Calculated properties

compound, symmetry, case, theory, calculated min. direct gap [eV], experimental value
tetragonal CdSc₂S₄, "I4̄, no. 82", -, HSE03, 3.557, "CdSc2S4 (spinel, Fd-3m): band gap = 2.3 eV"
orthorhombic BaH₂, -, uniaxial [100] strain of -2.4%, HSE06@PBE, 4.332, -